crystal & symmetry & system & functional & remark & result \\
\hline
clean Ge(001)-2x1 with its in-plane lattice constant changed by −1.5% & - & reaction BH3(g) → BH2* + H* (dissociative adsorption) at the two atoms of one dimer (bare Ge and bare Ge), 2.48 nm² cell & RPBE//r²SCAN+rVV10 & not checked against measurements & adsorption energy before reaction (negative if bound) -0.85 eV \\
second transition state in the aqueous cleavage of the Si-Si bond of SiH2(OH)-SiH2OH (a cluster model of silicon) by water & - & 3 further explicit waters, in pure water, associative path; at this point: Si-Si breaks & ωB97M-V/SMD//B3LYP-D4 & - & Si-Si Wiberg bond order (bond to the leaving group) 0.35; intrinsic atomic orbital charge on the central Si 1.24 e; intrinsic atomic orbital charge on the leaving Si 0.26 e \\
4H-SiC & P6$_3$mc & In$_{\mathrm{Si}}$ defect, in its lowest form at each charge & r2SCAN meta-GGA & not checked against measurements & relaxation volume (charge 0) 10.4 Å³; slope of the formation energy with tensile biaxial strain in the (001) plane (charge 0) -236 meV/%; slope of the formation energy with tensile strain under uniaxial stress along [100] (charge 0, minimum over orientations) -140 meV/%; slope of the formation energy with tensile strain under uniaxial stress along [100] (charge 0, maximum over orientations) -71 meV/% \\
joint attack of HF and H$_3$O⁺ in water that cleaves the Ge–O bond of GeF$_3$-OSiH$_3$ (a molecular model of SiGe oxide) & - & 3 further explicit waters, etchant at 1 mol/L, its parts already together, associative path & ωB97M-V/SMD//B3LYP-D4 & this method missed its lab check; no saddle was found, so a constrained structure stands in for it; in ωB97M-V/SMD it lies below a neighboring minimum, so is no barrier from that side & Gibbs energy of the first transition state relative to the separated reactants (Ge-F forms and H transfer, 25 °C) 30.7 kJ/mol \\
tantalum at the [1$\bar{1}$0] tilt Σ3 (112) symmetric coincidence-site-lattice grain boundary in BCC Mo & - & one solute atom per 0.73 nm² & DFT (PBEsol) & only its sign in r2SCAN was checked against measurements & Rice-Wang change in the work of separation per solute atom (negative if embrittling) (solute left where the cleavage finds it) 0.12 eV \\
β-Si$_3$N$_4$(0001) with mixed NH$_2$ (6.0 per nm²) and NH (6.0 per nm²) termination & - & reaction N-H* + AlCl3 → N-AlCl2* + HCl (first ligand exchange), 1.50 nm² cell & r²SCAN+rVV10 & - & length of the new Al-N bond in the product 1.83 Å \\
amorphous In-Ga-Zn oxide (In:Ga:Zn = 1:3:6) & - & O atom (bonded to 1 Ga and 3 Zn at 1.90 to 2.09 Å), defect-free, quenched sample 3 & r²SCAN with semicore states & such values missed their lab check; a learned potential made the glass & quadrupole coupling C_Q of ¹⁷O 3.13 MHz \\
amorphous In2O3 & - & O atom (bonded to 4 In at 2.14 to 2.24 Å), defect-free, quenched sample 1 & r2SCAN meta-GGA & such values missed their lab check; a learned potential made the glass & quadrupole coupling C_Q of ¹⁷O -1.71 MHz; field-gradient asymmetry η 0.38 \\
rutile TiO$_2$ with 4 Ti replaced by Al and 4 by Ta in a supercell of 8 formula units & - & lowest arrangement found, stress-free, space group P-421m, the ideal rutile cell's axes a ≤ b & PBEsol on r²SCAN+rVV10 geometries & this method missed its lab check & optical permittivity along a 4.66; optical permittivity along b 4.66; optical permittivity along c 4.88 \\
one Zn atom on free-standing monolayer h-BN with a four-atom hole (one N and its three neighbours) whose 6 rim atoms are replaced by O & - & - & rev-vdW-DF2 on r²SCAN+rVV10 geometries & the same calculation in r2SCAN+rVV10 missed its lab check & binding energy (at its deepest site, against the free atom, positive if bound) 0.14 eV; energy relative to the free atom (at the transition state for passing through) 1.30 eV; energy relative to an adatom on the pristine sheet (at its deepest site) -0.02 eV; energy relative to an adatom on the pristine sheet (at the transition state for passing through) 1.42 eV \\
amorphous In-Ga-Zn oxide (In:Ga:Zn = 2:1:1) & - & In atom (with a share of the trapped electrons; neighbours O at 2.15 and 2.55 Å; H at 2.34 Å; nearest metal Zn at 2.95 Å; 2.34 Å from the defect) at an O vacancy holding one H (charge -1; as H on metal; the missing O was bonded to 1 In, 1 Ga and 1 Zn; nearest metals In at 2.2 Å, In at 2.6 Å, Ga at 3.3 Å, Zn at 3.6 Å and Ga at 3.8 Å) & r2SCAN meta-GGA & not checked against measurements; a learned potential made the glass; it may ionize in a larger cell; metals trap two of the electrons, and in HSE06 such forms are almost never as stable as charge +1; includes a lasting rearrangement of the glass; without the cell's charged background, about 0.2 eV higher per unit of positive charge; with the core hole its sign may differ & initial-state In 1s binding-energy shift (relative to its element's mean in the defect-free film) 0.03 eV; initial-state In 1s binding-energy shift (relative to the same atom without the defect) 0.54 eV \\
cubic BAs & - & Na$_{\mathrm{i}}$ defect, charge +1, no free-carrier scattering, 1e20 defects/cm³ & HSE06 (partly with r²SCAN force constants) + T-matrix and Boltzmann transport & the same calculation in r2SCAN missed its lab check on dopants that give free carriers & reduction of the lattice thermal conductivity at 300 K 88 %; added thermal resistivity at 300 K 4.7 m K/kW \\
CH$_3$C(CH$_2$)CH$_3$ on Ru(0001) & - & - & rev-vdW-DF2 & this method missed its lab check & adsorption energy (negative if bound) -1.48 eV; formation energy (against CH4(g) and H2(g)) 1.82 eV \\
(CH$_3$)$_3$CN adlayer/MoSi$_2$(10$\bar{1}$1) (hexagonal phase, Si-terminated) & - & 1.78 nm² cell & rev-vdW-DF2 & not checked against measurements; the surface itself rearranges; at best metastable in rev-vdW-DF2; may be far too high, as forms that rebuild the surface were set aside & mean formation energy per adsorbate (5.1 per nm², against CH4(g), NH3(g) and H2(g)) 3.29 eV \\
hydroxylated monoclinic ZrO2(-111), with 4.5 bridging OH per nm² & - & reaction O-H* + Mo(NMe2)4 → O-Mo(NMe2)3* + HNMe2 (Mo(NMe2)4 = tetrakis(dimethylamido)molybdenum), 1.33 nm² cell, gas at 10 Pa & transition-state theory on r²SCAN+rVV10 & this method missed its lab check on sticking probabilities; a lower path may exist; its electronic state is in doubt & log10 of the reaction probability per collision (250 °C) -1.1 \\
amorphous InGaZnO4 (cooled at 3 K/ps) & - & Ga atom (bonded to 4 O; 3.81 Å from the defect) at an O vacancy holding one H (charge +1; as H on metal; the missing O was bonded to 3 In; nearest metals In at 2.1 Å, In at 2.1 Å, In at 2.2 Å, Zn at 2.9 Å and Ga at 3.4 Å) & r2SCAN meta-GGA & not checked against measurements; a learned potential made the glass; without the cell's charged background, about 0.2 eV higher per unit of positive charge; with the core hole its sign may differ & initial-state Ga 1s binding-energy shift (relative to its element's mean in the defect-free film) 0.34 eV; initial-state Ga 1s binding-energy shift (relative to the same atom without the defect) 0.09 eV \\